DFT results

## RaSc(BO3)F2 (P-62c)
DFT (r2SCAN) results
total magnetic moment per atom: 0.0 μB per atom

## BeZnSn$_{2}$As$_{4}$ (#82)
hybrid DFT (HSE06) results
total magnetic moment per atom: 0.0 μB per atom

## HgCu4Tb (F-43m, #216)
DFT (r2SCAN) results
remark: 4f moments left out
total magnetic moment per atom: 0.0 μB per atom

## Bi$_{2}$GeTe$_{4}$ (#166)
r2SCAN+rVV10 results
total magnetic moment per atom: 0.0 μB per atom

## NaIrIn$_{5}$ (#123)
DFT (r2SCAN) results
total magnetic moment per atom: 0.0 μB per atom

## Ca$_{2}$Cu(PO$_{4}$)$_{2}$ (#2)
r2SCAN+U results
total magnetic moment per atom: 0.0 μB per atom

## LaSc3Te6 (C2)
hybrid DFT (HSE06) results
total magnetic moment per atom: 0.0 μB per atom

## TlCuF$_{6}$ (#148)
r2SCAN+U results
total magnetic moment per atom: 0.0 μB per atom

## LaPO4 (P21/c)
DFT (r2SCAN) results
total magnetic moment per atom: 0.0 μB per atom

## Cu$_{3}$TaTeSe$_{2}$S (#8)
r2SCAN+rVV10 results
total magnetic moment per atom: 0.0 μB per atom

## Na$_{4}$Sr$_{2}$SiAs$_{4}$ (#9)
hybrid DFT (HSE06) results
total magnetic moment per atom: 0.0 μB per atom

## Sc11Ru4 (Fm-3m)
DFT (r2SCAN) results
total magnetic moment per atom: 0.0 μB per atom

## MgHgTe$_{2}$ (#160)
r2SCAN+rVV10 results
total magnetic moment per atom: 0.0 μB per atom

## HfSi (Cmcm)
DFT (r2SCAN) results
total magnetic moment per atom: 0.0 μB per atom

## CsAg2Te3 (P21/m)
r2SCAN+rVV10 results
total magnetic moment per atom: 0.0 μB per atom

## Ag$_{2}$HgSe$_{2}$ (#12)
r2SCAN+rVV10 results
total magnetic moment per atom: 0.0 μB per atom

## Th$_{3}$Ru$_{2}$Al$_{4}$ (#174)
DFT (r2SCAN) results
total magnetic moment per atom: 0.0 μB per atom

## ScInS$_{3}$ (#36)
optB86b-vdW results
total magnetic moment per atom: 0.0 μB per atom

## La$_{2}$O (#123)
rev-vdW-DF2 results
total magnetic moment per atom: 0.0 μB per atom

## Pb3Te4 (R-3m)
r2SCAN+rVV10 results
total magnetic moment per atom: 0.0 μB per atom

## MgCu$_{2}$ (#63)
r2SCAN+rVV10 results
total magnetic moment per atom: 0.0 μB per atom

## Ca$_{3}$PbTi$_{4}$O$_{12}$ (#6)
r2SCAN+rVV10 results
total magnetic moment per atom: 0.0 μB per atom

## BaZnAsF (#129)
hybrid DFT (HSE06) results
total magnetic moment per atom: 0.0 μB per atom

## CdI2-type SiS$_{2}$
HSE06+D3 results
total magnetic moment per atom: 0.0 μB per atom

## Na$_{3}$Ag (#59)
DFT (r2SCAN) results
total magnetic moment per atom: 0.0 μB per atom

## YZrPd$_{6}$ (#123)
DFT (r2SCAN) results
total magnetic moment per atom: 0.0 μB per atom

## Th$_{5}$Ge$_{4}$Se (#71)
DFT (r2SCAN) results
total magnetic moment per atom: 0.0 μB per atom

## Mg2B (Fm-3m)
DFT (r2SCAN) results
total magnetic moment per atom: 0.0 μB per atom

## Bi$_{6}$VO$_{12}$ (#148)
DFT (r2SCAN) results
total magnetic moment per atom: 0.0 μB per atom

## Y$_{5}$AsSe$_{4}$ (#71)
r2SCAN+rVV10 results
total magnetic moment per atom: 0.0 μB per atom

## CaPo (Fm-3m)
r2SCAN+rVV10 results
total magnetic moment per atom: 0.0 μB per atom

## Mn$_{6}$Co$_{5}$Ge (#156)
DFT (r2SCAN) results
total magnetic moment per atom: 1.6 μB per atom